Simulation summary

r2SCAN meta-GGA predicts that the (0001) TiTaAuN surface (P6$_{3}$mc, #186) (remark: on the Ta side of (0001), next to Ta) has a barrier to splitting adsorbed H2O in r2SCAN of 0.40 eV, an energy of H2O's fragments side by side in r2SCAN of -1.93 eV and a transition-state energy for splitting H2O in r2SCAN of -0.39 eV.